Computed values

(101)-oriented MgCu<sub>2</sub>Si<sub>2</sub> surface [I4/mmm]; DFT (PBEsol); workfunction: 3.74 eV
(10-12)-oriented MAX-phase Hf<sub>2</sub>SnN surface; r2SCAN meta-GGA; workfunction: 3.86 eV
Ba<sub>3</sub>SrC<sub>6</sub> [P2<sub>1</sub>], N substitutional on C; a hydrogen-like model (on r2SCAN+rVV10's band mass) (remark: a hydrogen-like estimate); distance of the deepest charge transition level from the closer band edge: 0.07 eV; E<sub>C</sub> − E<sub>D</sub> of the dopant: 0.07 eV
InIrO<sub>4</sub> [P2<sub>1</sub>/c]; r2SCAN meta-GGA; G: 85 GPa; Young modulus: 224 GPa